r2SCAN gives Fe3Rh (space group Fm-3m, No. 225) a ρ of 8.92 g cm⁻³, an energy above the convex hull of competing phases of 23 meV per atom, a cohesive energy of 5.00 eV/atom and a N(E_F) of 0.28 per eV per atom.
r²SCAN+rVV10 predicts that CTa2Te2 (space group P-3m1, No. 164) has a ρ of 10.59 g cm⁻³, an energy above the convex hull of competing phases of -13 meV per atom, a cohesive energy of 6.44 eV/atom and a N(E_F) of 0.17 per eV per atom.
r2SCAN gives AsCa2MgN (space group Ima2, No. 46) a ρ of 3.36 g cm⁻³, an energy above the convex hull of competing phases of 33 meV per atom and a cohesive energy of 3.87 eV/atom.
r2SCAN predicts that O12Rb2Sr2W3 (space group C2, No. 5) has a ρ of 5.06 g cm⁻³, an energy above the convex hull of competing phases of 51 meV per atom and a cohesive energy of 5.97 eV/atom.
r2SCAN predicts that chalcopyrite LiGaTe2 (space group I-42d) has a ρ of 4.58 g cm⁻³, an energy above the convex hull of competing phases of -30 meV per atom and a cohesive energy of 2.98 eV/atom.
r²SCAN+D4 predicts that I2NbO2 (space group P-1, No. 2) has a ρ of 5.33 g cm⁻³ and an energy above the convex hull of competing phases of 46 meV per atom.
r2SCAN predicts that Ge2S3SeSr2 (space group P2_1, No. 4) has a ρ of 4.16 g cm⁻³, an energy above the convex hull of competing phases of 32 meV per atom and a cohesive energy of 4.22 eV/atom.
PBEsol predicts that Ir4Sr3Zn4 (space group I-43m, No. 217) has a ρ of 9.33 g cm⁻³ and a N(E_F) of 0.09 per eV per atom.
r2SCAN gives Li2PtAu (space group Imm2) a ρ of 11.62 g cm⁻³, an energy above the convex hull of competing phases of 88 meV per atom and a N(E_F) of 0.22 per eV per atom.
r2SCAN gives Ba2PtBi (space group Fm-3m) a ρ of 8.24 g cm⁻³, an energy above the convex hull of competing phases of 320 meV per atom, a cohesive energy of 3.75 eV/atom and a N(E_F) of 0.83 per eV per atom.
r²SCAN+rVV10 gives B2IrMo (space group Imm2, No. 44) a ρ of 12.05 g cm⁻³, a cohesive energy of 6.81 eV/atom and a N(E_F) of 0.391 per eV per atom.
r²SCAN+rVV10 predicts that lithium zinc germanate (space group Pmn2_1, No. 31) has a ρ of 4.24 g cm⁻³ and a cohesive energy of 4.62 eV/atom.
r2SCAN predicts that Ag2La2Lu3Pd2 (space group Cmmm, No. 65) has a ρ of 8.99 g cm⁻³, an energy above the convex hull of competing phases of 87 meV per atom, a cohesive energy of 4.33 eV/atom and a N(E_F) of 0.87 per eV per atom.
r2SCAN predicts that CaCuNiP2 (space group I-4m2, No. 119) has a ρ of 5.09 g cm⁻³, an energy above the convex hull of competing phases of 8 meV per atom, a cohesive energy of 4.27 eV/atom and a N(E_F) of 0.25 per eV per atom.
r2SCAN predicts that HRhSc (space group P4/mmm, No. 123) has a ρ of 6.86 g cm⁻³, a cohesive energy of 4.71 eV/atom and a N(E_F) of 0.275 per eV per atom.
r²SCAN+rVV10 gives sodium trifluoroberyllate (space group I-4, No. 82) a ρ of 1.89 g cm⁻³ and a cohesive energy of 4.83 eV/atom.
r2SCAN gives NaLi5Sb2 (space group P-4m2) a ρ of 3.21 g cm⁻³, an energy above the convex hull of competing phases of 64 meV per atom and a cohesive energy of 2.41 eV/atom.
r²SCAN+rVV10 gives Br2NbSe2 (space group C2/m, No. 12) a ρ of 5.30 g cm⁻³, an energy above the convex hull of competing phases of -18 meV per atom and a cohesive energy of 3.93 eV/atom.
vdW-DF-cx predicts that Bi2HgTe4 (space group R-3m) has a ρ of 8.38 g cm⁻³ and a N(E_F) of 0.05 per eV per atom.
r2SCAN gives Th5In3 (space group P63/mcm) a ρ of 10.01 g cm⁻³, an energy above the convex hull of competing phases of 55 meV per atom, a cohesive energy of 4.88 eV/atom and a N(E_F) of 1.09 per eV per atom.
r²SCAN+rVV10 predicts that vacancy-ordered double perovskite cesium platinum iodide has a ρ of 5.58 g cm⁻³, an energy above the convex hull of competing phases of -77 meV per atom and a cohesive energy of 2.79 eV/atom.
r2SCAN gives La2Te3Cl (space group P21/c) a ρ of 6.27 g cm⁻³, an energy above the convex hull of competing phases of 3 meV per atom, a cohesive energy of 4.63 eV/atom and a N(E_F) of 0.03 per eV per atom.
r2SCAN predicts that Dy2OSe2 (space group Pnma, No. 62) has a ρ of 7.59 g cm⁻³ and an energy above the convex hull of competing phases of 13 meV per atom.
r2SCAN predicts that barium pyroarsenate (space group C2, No. 5) has a ρ of 4.41 g cm⁻³, an energy above the convex hull of competing phases of 77 meV per atom and a cohesive energy of 4.90 eV/atom.